Calculated properties

ScAg on a ZnO(000-1) substrate | r2SCAN meta-GGA | interfacial energy γ: -4.67 J/m^2